Calculated properties

Within CCSD(T)//ωB97X-D3(BJ), the gas-phase ion-pair formation e⁻ + Ru(allyl)I → RuI⁻ + allyl⁺ + e⁻ (remark: not checked against measurements) is found to have a thermochemical threshold energy at 0 K of 9.67 eV. Within DD-PBE0 on HSE06 geometries, a chromium dopant on a gallium site (CrGa) in GaN (gallium mononitride) (charge +1, spin 1, about C3v symmetry, nucleus: Ga with 4 N at 1.93 to 1.99 Å, 3.2 Å from the atom with the most spin, mean of 6 alike) is found to have a quadrupole coupling eQVzz/h of ⁶⁹Ga of 15.0 MHz and a net spin on the atom (in its Voronoi cell) of 0.007 electrons. Within r2SCAN+rVV10, a 4-layer WSe<sub>2</sub> slab with the stacking sequence AbA BcB CbC BaB (stacking listed bottom to top, anions in uppercase) is found to have a spacing between the facing atomic planes of layers 1 and 2 (from the bottom) of 3.279 Å, a spacing between the facing atomic planes of layers 2 and 3 (from the bottom) of 3.260 Å and a spacing between the facing atomic planes of layers 3 and 4 (from the bottom) of 3.279 Å. Mo self-diffusion along the Σ5 (210)[001] symmetric tilt grain boundary in bcc Mo was studied in DFT-PBEsol (remark: the same calculation in r2SCAN missed its lab check), where its formation energy of the Mo vacancy equals 0.59 eV. An In atom (bonded to 4 O; to 5 O without the defect; 2.43 Å from the defect) at an O vacancy holding one H (charge +1; as H on metal; the missing O was bonded to 3 In; nearest metals In at 2.1 Å, In at 2.2 Å, In at 2.4 Å, In at 3.1 Å and In at 3.2 Å) in amorphous In-Ga-Zn-O (In:Ga:Zn = 4:2:3) was studied in DFT-r2SCAN (remark: such values missed their lab check, which had only other elements; a learned potential made the glass), where its quadrupole coupling C_Q of ¹¹⁵In equals 196 MHz and its field-gradient asymmetry η equals 0.33. An O atom (of a hydroxyl; neighbours In at 2.12 Å (which has 6 O), Zn at 2.15 Å (5 O), In at 2.34 Å (6 O); H at 1.005 Å; 1.0 Å from the defect) at interstitial H (charge +1; as a hydroxyl; nearest metals In at 2.5 Å, In at 2.7 Å, In at 2.8 Å, Zn at 2.8 Å and In at 2.9 Å) in amorphous In-Ga-Zn oxide (In:Ga:Zn = 2:1:2) was studied in DFT-r2SCAN (remark: such values missed their lab check; a learned potential made the glass; includes a lasting rearrangement of the glass), where its quadrupole coupling C_Q of ¹⁷O equals -3.94 MHz and its field-gradient asymmetry η equals 0.87. Within ωB97M-V//ωB97X-D3(BJ), gaseous HfF4(NHMe2) (name: (dimethylamine)tetrafluorohafnium) (remark: not checked against measurements; the ion is at best metastable; a dipole-bound anion wouldn't show in this basis) is found to have an adiabatic electron affinity of -0.37 eV. Within PBE0-D3(BJ) on r2SCAN+rVV10 geometries, one Kr atom in organosilicate glass (SiCOH) with two methyl groups to three Si (modelled as Si27C18O45H54) (at one cell's lowest site, centred 3.12 Å from the nearest atom of the undisturbed glass, closest contact Kr to H 3.15 Å) (remark: not checked against measurements; the glass is a bond-switching model) is found to have a solution energy (from the free gas, negative if bound) of -0.25 eV. Within ωB97M-V/C-PCM//B3LYP-D4, the aqueous cleavage of the Si-Ge bond of SiH2(GeH3)-GeH3 (a cluster model of SiGe) by NH3 (3 further explicit waters, etchant at 1 mol/L, direct path with no adduct) (remark: this method missed its lab check; no saddle was found, so a constrained structure stands in for it) is found to have a Gibbs energy of the first transition state relative to the separated reactants (Si-N forms and Si-Ge breaks, 25 °C) of 124.4 kJ/mol. MoCl5 adsorbed on a full inhibitor layer of 1,2,4-triazole (bound by triazole + OH* → C2H2N3* + H2O; 3.4 per nm²) on amorphous SiO<sub>2</sub> surface with an OH density of 4.1 nm⁻² (1.45 nm² periodic slab model) was studied in transition-state theory on r2SCAN+rVV10 (remark: not checked against measurements; one patch of a glass that a learned potential made; the slab has a lower form; with estimated vibrations), where its Arrhenius activation energy of molecular desorption (400 °C) equals 1.44 eV, its log10 of the prefactor of molecular desorption in s⁻¹ (400 °C) equals 18.6, its log10 of the rate constant of molecular desorption in s⁻¹ (250 °C) equals 4.7, its log10 of the rate constant of molecular desorption in s⁻¹ (400 °C) equals 7.8 and its log10 of the rate constant of molecular desorption in s⁻¹ (550 °C) equals 9.8. Within rev-vdW-DF2, the reaction MoOCl4* → MoOCl3* + Cl* on Si-terminated tetragonal MoSi2(112) precovered with 12.1 O per nm² (1.24 nm² cell) (remark: this method missed its lab check on clean surfaces' barriers; the layer has a lower arrangement that the search missed; the surface itself rearranges; may include a further rebuilding of the surface; any barrier to entering the layer is left out; the top lies below the separated reactants or products) is found to have an energy of the transition state relative to the gas-phase reactant of -1.63 eV. Within optB86b-vdW, bilayer MoS<sub>2</sub> (0° twist, halfway between AbA BcB and AbA CaC) (ε<sub>biaxial</sub> = +4%, registry given bottom first, anions in caps) (remark: not checked against measurements; sensitive to the choice of valence shells) is found to have an energy relative to AbA BcB stacking of 18.04 meV per unit cell and an interlayer spacing between the facing atomic planes of 3.095 Å. Within optB88-vdW//rev-vdW-DF2, Al(acac)I2 adsorbed on Al/Ni-terminated NiAl(110) (acac: acetylacetonate) (remark: the same calculation in rev-vdW-DF2 missed its lab check on binding energies) is found to have a harmonic free energy of adsorption at 10 Pa (200 °C) of 0.53 eV, a harmonic free energy of adsorption at 10 Pa (300 °C) of 0.87 eV and a harmonic free energy of adsorption at 10 Pa (400 °C) of 1.21 eV. the bond-cleaving attack of H<sub>3</sub>PO<sub>4</sub> on the Si–O bond of the Si cluster model Si(SiH<sub>3</sub>)<sub>3</sub>-OH in water (with 3 extra water molecules treated explicitly, 1 mol L⁻¹ etchant, direct pathway involving no adduct) was studied in PBE0-D3(BJ)/SMD//B3LYP-D4 (remark: this method missed its lab check; the change with temperature is unreliable), where its log10 of the Eyring rate per bond in s⁻¹ (80 °C, 1 mol/L of etchant) equals 2.4 and its log10 of the Eyring rate per bond in s⁻¹ (160 °C, 1 mol/L of etchant) equals 2.6. Within r2SCAN+rVV10, pyridine adsorbed on bare amorphous InGaZnO4 (non-dissociative adsorption, θ = 0.86 nm⁻²) (remark: one small patch, and a learned potential made the glass) is found to have a deformation energy of the surface of 0.33 eV, a deformation energy of the adsorbate of 0.04 eV, an interaction energy of the deformed adsorbate and surface of -2.28 eV and a nonlocal dispersion term of the adsorption energy of -0.28 eV. Within DFT-PBEsol, GaN with 41.7% cation-site Sc doping in the layered-hexagonal (h-BN-type) phase, layers held planar (wz (0001) in-plane lattice, ε<sub>∥</sub> = -1%, 1 SQS, Ga<sub>28</sub>Sc<sub>20</sub>N<sub>48</sub>) (remark: not checked against measurements) is found to have an energy relative to the wurtzite film of 300.7 meV per formula unit.